DFT results

Formula  Symmetry  Case  Theory  Remark  Result
h-boron nitride  -  Be_B-C_B  DFT-HSE06  -  binding energy (positive if they attract) (Be_B(-1) + C_B(+1) → Be_B–C_B(0)) 1.45 eV; binding energy (positive if they attract) (Be_B(-1) + C_B(0) → Be_B–C_B(-1)) 0.22 eV
monoclinic zirconia  -  Ge_Zr-Sr_Zr  PBE0  -  binding energy (positive if they attract) (Ge_Zr(0) + Sr_Zr(-2) → Ge_Zr–Sr_Zr(-2)) 0.63 eV; binding energy (positive if they attract) (Ge_Zr(-2) + Sr_Zr(-2) → Ge_Zr–Sr_Zr(-4)) -0.42 eV
α-Al2O3  R-3c  N on O's site next to N on O's site  PBE0  N_O–N_O(+4) may not be converged; the host may rearrange around N_O–N_O(+4)  binding energy (positive if they attract) (N_O(+2) + N_O(+2) → N_O–N_O(+4)) 2.23 eV
β-gallium oxide  -  Cl_O-N_O  DFT-r2SCAN  -  binding energy (positive if they attract) (Cl_O(+1) + N_O(+1) → Cl_O–N_O(+2)) -0.27 eV; binding energy (positive if they attract) (Cl_O(+1) + N_O(0) → Cl_O–N_O(+1)) 0.05 eV; binding energy (positive if they attract) (Cl_O(+1) + N_O(-1) → Cl_O–N_O(0)) 0.68 eV
m-hafnium oxide  -  Nb_Hf-N_i  DFT-r2SCAN  Nb_Hf–N_i(-2) can rearrange into a lower defect; Nb_Hf–N_i can rearrange into a lower defect; N_i(-3) can rearrange into a lower defect; the host may rearrange around N_i(-3); N_i can rearrange into a lower defect  binding energy (positive if they attract) (Nb_Hf(+1) + N_i(-3) → Nb_Hf–N_i(-2)) 1.33 eV
rhombohedral LaAlO3  R-3c  vacancy of Al next to interstitial H  DFT-r2SCAN  the host may rearrange around v_Al–H_i(0); the host may rearrange around v_Al(-1)  binding energy (positive if they attract) (v_Al(-1) + H_i(+1) → v_Al–H_i(0)) 2.12 eV
InGaZnO4  P2/m  Ga on Zn's site next to Li on Zn's site, an ordered alloy  DFT-r2SCAN  -  binding energy (positive if they attract) (Ga_Zn(+1) + Li_Zn(-1) → Ga_Zn–Li_Zn(0)) 0.45 eV
zinc-blende gallium arsenide  -  N_As-Li_i  DFT-HSE06  the host may rearrange around N_As–Li_i(-1)  binding energy (positive if they attract) (Fermi level at the conduction band's bottom) 0.10 eV
sinoite (disilicon dinitride oxide)  -  B_Si-H_i  DFT-HSE06  -  binding energy (positive if they attract) (B_Si(0) + H_i(+1) → B_Si–H_i(+1)) 0.62 eV; binding energy (positive if they attract) (B_Si(-1) + H_i(+1) → B_Si–H_i(0)) 1.57 eV
zinc-blende ZnTe  -  P_Te-P_Te  DFT-r2SCAN  -  binding energy (positive if they attract) (P_Te(-1) + P_Te(-1) → P_Te–P_Te(-2)) -0.35 eV
hexagonal La2O3  P-3m1  Al on La's site next to interstitial O  DFT-r2SCAN  -  binding energy (positive if they attract) (Al_La(+1) + O_i(0) → Al_La–O_i(+1)) 0.46 eV; binding energy (positive if they attract) (Al_La(0) + O_i(0) → Al_La–O_i(0)) 0.12 eV; binding energy (positive if they attract) (Al_La(0) + O_i(-2) → Al_La–O_i(-2)) 0.56 eV
4H-SiC  P63mc  P on C's site next to a vacancy of Si  DFT-HSE06  P_C–v_Si can rearrange into a lower defect; v_Si(-4) may not be converged; v_Si can rearrange into a lower defect  binding energy (positive if they attract) (P_C(+1) + v_Si(-4) → P_C–v_Si(-3)) 3.94 eV
wurtzite zinc oxide  P6_3mc  Cl_O-S_O  PBE0  -  binding energy (positive if they attract) (Cl_O(+1) + S_O(0) → Cl_O–S_O(+1)) -0.04 eV
alpha-quartz SiO2  P3221  Al on Si's site next to interstitial K  DFT-HSE06  the host may rearrange around Al_Si–K_i(-2); some electrons of Al_Si–K_i(-2) may be the host's own; the host may rearrange around K_i(-1)  binding energy (positive if they attract) (Al_Si(-1) + K_i(-1) → Al_Si–K_i(-2)) 0.01 eV
rutile germanium dioxide  P4_2/mnm  Sb_Ge-Si_Ge  DFT-HSE06  -  binding energy (positive if they attract) (Fermi level at the valence band's top) 0.08 eV; binding energy (positive if they attract) (Fermi level at mid-gap) 0.08 eV; binding energy (positive if they attract) (Fermi level at the conduction band's bottom) 0.08 eV; binding energy (positive if they attract) (between neutral defects) 0.08 eV
wurtzite AlN  P63mc  Ca on Al's site next to S on N's site  DFT-r2SCAN  -  binding energy (positive if they attract) (Ca_Al(+1) + S_N(+1) → Ca_Al–S_N(+2)) -0.10 eV; binding energy (positive if they attract) (Ca_Al(0) + S_N(+1) → Ca_Al–S_N(+1)) 0.17 eV; binding energy (positive if they attract) (Ca_Al(-1) + S_N(+1) → Ca_Al–S_N(0)) 0.41 eV